DFT results

r2SCAN+rVV10 gives Zn₃BeSe₄ in P-43m a net moment of 0.00 μB/atom.

DFT-r2SCAN predicts that B2 VTc has a net moment of 0.00 μB/atom.

DFT-r2SCAN predicts that Ir₄BeAl₃ in P4/mmm has a net moment of 0.00 μB/atom.

r2SCANh predicts that CaHg₁₆Cd₁₅O₃₂ in C2/m has a net moment of 0.00 μB/atom.

DFT-r2SCAN predicts that Mo₂CoB₂ in Immm has a net moment of 0.00 μB/atom.

DFT-r2SCAN gives Cd₂ZnS₃ in Imm2 a net moment of 0.00 μB/atom.

DFT-r2SCAN gives La₂CoO₄ in P4₂/ncm a net moment of 0.00 μB/atom.

r2SCAN+U+rVV10 gives ZrVO₄ in P2/c a net moment of 0.00 μB/atom.

DFT-r2SCAN predicts that Mn₂FeGe in F-43m has a net moment of 0.00 μB/atom.

DFT-HSE06 predicts that monazite lanthanum phosphate has a net moment of 0.00 μB/atom.

r2SCAN+rVV10 gives Hg₈Cd₃MnTe₁₂ in P1 a net moment of 0.00 μB/atom.

r2SCAN+U predicts that NiHfF₆ in R-3 has a net moment of 0.00 μB/atom.